| formula | case | theory | remark | In 3d core-level shift (CLS) from the mean In binding energy in the pristine film [eV] |
|---|---|---|---|---|
| glassy InGaZnO$_4$ | In atom (with a share of the trapped electrons; neighbours O at 2.06, 2.15 and 2.16 Å; nearest metal In at 2.87 Å; 3.64 Å from the defect) at an O vacancy holding one H (charge -1; as H on metal; the missing O was bonded to 2 In and 1 Zn; nearest metals In at 2.0 Å, In at 2.1 Å, Zn at 2.4 Å, Ga at 2.8 Å and Ga at 2.9 Å) | LAK ΔSCF on r2SCAN geometries | not checked against measurements; a learned potential made the glass; metals trap two of the electrons, and in HSE06 such forms are almost never as stable as charge +1; without the cell's charged background, about 0.2 eV higher per unit of positive charge | -0.53 |